Computed values

Compound  Space group  Case  Method  Remark  Result
Ni3Si2  Cmcm  -  r2SCAN+rVV10//rev-vdW-DF2  not checked against measurements  free energy of formation at 200 °C from harmonic phonons -0.525 eV atom⁻¹; free energy of formation at 300 °C from harmonic phonons -0.528 eV atom⁻¹; free energy of formation at 400 °C from harmonic phonons -0.530 eV atom⁻¹
monoclinic ZrO2  P21/c  interstitial H, charge 0, spin 1/2, about C1 symmetry, nucleus: Zr with 7 O at 2.08 to 2.26 Å, 3.24 Å from the atom with the most spin  r2SCAN on HSE06 geometries  hardly checked against measurements for such a metal; this charge is never the stable one; much of the isotropic part may be the PAW potential's error; the isotropic part is numerically unsure by about 3 MHz; the orbital term is left out, and may be large; the isotropic part lacks core polarization; in a test radical the isotropic part was over 25% off the all-electron value  isotropic ⁹¹Zr HFCC 25.0 MHz
monoclinic HfO2  P21/c  interstitial N, charge 0, spin 1/2, about C1 symmetry, nucleus: Hf with 7 O at 2.07 to 2.30 Å and 1 N at 2.21 Å, 2.21 Å from the atom with the most spin  DD-PBE0 on HSE06 geometries  the isotropic part lacks core polarization  isotropic hyperfine coupling constant of ¹⁷⁷Hf -11.7 MHz; ¹⁷⁷Hf dipolar HFC A_dip (A∥ = A_iso + 2A_dip) 0.25 MHz
amorphous InGaZnO4 of low density (4.75 g/cm³)  -  O atom (bonded to 2 In and 2 Zn; 3.61 Å from the defect) at an O vacancy holding two H (charge +2; as one H on metal and a hydroxyl; the missing O was bonded to 2 In, 1 Ga and 1 Zn; nearest metals Zn at 2.0 Å, Ga at 2.1 Å, In at 2.6 Å, In at 2.7 Å and Ga at 3.3 Å)  HSE06 on r2SCAN geometries  such values missed their lab check; a learned potential made the glass  NQCC C_Q for ¹⁷O 2.03 MHz
diamond cubic Si  Fd-3m  interstitial F, in the lowest form on its migration path  DFT-HSE06  the same calculation in r2SCAN missed its lab check  isotropic elastic dipole in charge state -1 with the Fermi level at the VBM (positive for lattice expansion) 3.3 eV
amorphous In-Ga-Zn oxide (In:Ga:Zn = 1:1:2)  -  O atom (bonded to 2 In, 1 Ga and 1 Zn at 1.94 to 2.23 Å), defect-free, quenched sample 2  r2SCAN with semicore states  such values missed their lab check; a learned potential made the glass  NQCC C_Q for ¹⁷O 3.11 MHz
gas-phase reaction Ge(OEt)2 → Ge(OH)(OEt) + C2H4  -  -  transition-state theory on CCSD(T)//PBE0-D3(BJ)  not checked against measurements  log10[k∞(200 °C)/s⁻¹] -16.3; log10[k∞(300 °C)/s⁻¹] -11.0; log10[k∞(400 °C)/s⁻¹] -7.3
α-quartz SiO2  -  fluorine on the oxygen site (F(O)), net spin 1 μB at charge 0 and 0 μB at charge -1, in a metastable form at charge -1  DFT-HSE06  one charge is never the lowest (negative U)  transition level ε(0/−) measured from the VBM 5.99 eV; transition level ε(0/−) measured down from the CBM 1.83 eV
gaseous TiCl3(O2CH)⁺  -  doublet, rearranged, cation of: trichloro(formato)titanium  ωB97X-D3(BJ)  -  minimum Ti-Cl distance 2.109 Å; minimum Ti-O distance 1.925 Å
gas-phase reaction Zr(NiPr2)(OMe)3 → Zr(OMe)3 + NiPr2  -  -  a collision-limit estimate on CCSD(T)//PBE0-D3(BJ)  not checked against measurements  log10 k∞ (s⁻¹), upper bound, 200 °C -19.7; log10 k∞ (s⁻¹), upper bound, 300 °C -12.7; log10 k∞ (s⁻¹), upper bound, 400 °C -7.8
Ru(hcp)(0001) / TaN(NaCl-type)(111), 11 atomic planes, Ta-terminated / Ru(hcp)(0001)  -  listed from the bottom up, matched at 4:3:4 surface cells, strained by up to 0.3%, each crystal's close-packed rows turned from the last one's by 30° then 30°  DFT-r2SCAN  an idealized interface  net Bader charge of the lower Ru normalized to interface area -5.8 e/nm²; net Bader charge per unit area of the TaN 11.7 e/nm²; net Bader charge per unit area of the upper Ru -5.8 e/nm²
Ni1 Si2  No. 225  1/2[1-10](111) slip, between atomic planes 0.78 Å apart, between its closer planes  DFT-r2SCAN  -  magnitude of the slip vector 3.809 Å
amorphous TiO2 with 4.1 OH per nm²  -  MoO2Cl2 adsorbed on a full inhibitor layer of butylphosphonic acid (bound by BuPO3H2 + OH* → PC4H10O3* + H2O; 3.4 per nm²), 1.46 nm² cell  r2SCAN+rVV10  one patch of a glass that a learned potential made  shortest distance from the molecule's Mo to an inhibitor's O 2.27 Å; z(Mo, precursor) − z(top heavy atom, undisturbed layer) -0.7 Å; Bader charge of the adsorbate -0.09 e
bare CoSi2(111), ending in a Si-Co-Si trilayer  -  surface Si atom (bonded to 3 Co and 3 Si, and to Al of the adsorbate; 0.1 Å below the adsorbate-free surface's top heavy atom) beside intact adsorbed AlMe3, coverage 0.91 per nm²  r2SCAN ΔSCF on r2SCAN+rVV10 geometries  its lab check passed, but had no case like this; at best metastable, as a reacted form is lower  binding energy Eb of the silicon 2p3/2 level with respect to the Fermi energy after calibration to one experimental line 98.61 eV; ΔEB(Si 2p3/2) relative to the substrate line -0.78 eV; initial-state contribution to the substrate-referenced silicon 2p3/2 binding-energy shift -0.57 eV; final-state component of the Si 2p3/2 CLS (referenced to the substrate line) -0.21 eV
gas-phase reaction ZrCl4 + H2O → ZrCl3(OH) + HCl  -  -  CCSD(T)//PBE0-D3(BJ)  not checked against measurements; the barrier from the reactants' complex may be much higher  ΔH‡ (298 K), one step, relative to separated reactants 17.4 kJ mol⁻¹
layer of H adatoms on the Al-terminated (001) surface of θ-phase CuAl2  -  1.46 nm² cell  optB88-vdW//rev-vdW-DF2  not checked against measurements  average formation energy per adsorbate with respect to H2 gas, 0.7 adsorbates/nm² -0.14 eV; average formation energy per adsorbate with respect to H2 gas, 2.7 adsorbates/nm² -0.14 eV; average formation energy per adsorbate with respect to H2 gas, 5.5 adsorbates/nm² -0.13 eV; average formation energy per adsorbate with respect to H2 gas, 8.2 adsorbates/nm² -0.13 eV; average formation energy per adsorbate with respect to H2 gas, 10.9 adsorbates/nm² -0.14 eV; average formation energy per adsorbate with respect to H2 gas, 19.2 adsorbates/nm² -0.10 eV